ZnBe3Se4 (P-43m, No. 215), Si replacing Se by r2SCAN, against HSE06's band edges => donor level below the CBM 2.75 eV
LaRh2Sn4 (Pnma, No. 62) by r2SCAN => bulk modulus K 100 GPa
Mg5NbRh6 (Cmmm) by r2SCAN => mean atomic volume 14.9 Å3/atom
CuAl3As2Te2 (P-4m2, No. 115) by HSE06 => magnetization M 0.00 μB per atom
Sr3In2O6 (Pmc21) by r2SCAN => density 5.94 g/cm³, energy above the convex hull of competing phases 61 meV atom⁻¹, cohesion energy 4.92 eV per atom
Ag2HgGeO4(111) surface (Fmm2, No. 42) by r2SCAN => surface energy 0.50 J m⁻²
BaHf4S8 (R-3m, No. 166) by r2SCAN+rVV10 => density 5.45 g/cm³, energy above the convex hull of competing phases 13 meV atom⁻¹, cohesion energy 6.06 eV per atom, DOS(EF) 0.32 per eV per atom
Nb2Cu (Fmmm, No. 69) by PBEsol => formation enthalpy 0.03 eV per atom
ordered ZnSe0.2S0.8(11-23) surface (R3m, No. 160) by r2SCAN+rVV10 => surface energy 0.79 J m⁻²
CuAu-I ordered InGaAs2 (P-4m2) by HSEsol => formation enthalpy -0.37 eV per atom
AgMg2AlTe4 (I-42m), interstitial Zn by the study of a defect (r2SCAN+rVV10, against HSE06's band edges) => defect formation energy E_f (EF at midgap, most favorable chemical potentials) 2.44 eV, formation energy of the interstitial with the Fermi level at midgap, referenced to the pure element 1.76 eV
CdGa4As4S(01-120) surface (R3m, No. 160) by r2SCAN+rVV10 => semilocal electron affinity χ = E_vac − EC 4.47 eV, depth of the valence band maximum below the vacuum level in semilocal DFT 5.22 eV
CuGePS (Pca2_1, No. 29) by derived from HSE06, and from the study of doping limits (r2SCAN, against HSE06's band edges) => separation of the n-type and p-type Fermi-level pinning energies 1.64 eV
Sc6GeTe5 (C2/m, No. 12) by r2SCAN => elastic shear modulus 38 GPa, elastic modulus (E) 95 GPa
Li2PdSn (F-43m, No. 216) by r2SCAN => density 6.24 g/cm³, energy above the convex hull of competing phases -28 meV atom⁻¹, cohesion energy 3.22 eV per atom, DOS(EF) 0.33 per eV per atom
AlB15As8P8 (C2) by r2SCANh => magnetization M 0.00 μB per atom
HfTaB2 (Amm2, No. 38) by r2SCAN => bulk modulus K 245 GPa
Ta4GaC3 (P63/mmc) by r2SCAN, with faces that a learned potential relaxed and DFT didn't => E_f (5 nm NP, from slabs relaxed by MLIP, not DFT) -0.380 eV per atom
BaCu2O2 (I4_1/amd, No. 141) by rev-vdW-DF2 => magnetization M 0.00 μB per atom
Ti3Sn2O10 (Cmm2) by HSE06 => magnetization M 0.00 μB per atom
BeHfTe (Cmcm, No. 63) by r2SCAN+rVV10 => elastic shear modulus 39 GPa, elastic modulus (E) 95 GPa
LiUNbO6 (P21/c) by r2SCAN => elastic shear modulus 55 GPa, elastic modulus (E) 140 GPa
Ag2HgGeSe4 (I-4) by HSE06 => calculated Eg 0.81 eV
BaSbTe3 (P212121) by HSE06 => calculated Eg^dir 0.84 eV, calculated fundamental gap including spin–orbit effects 0.55 eV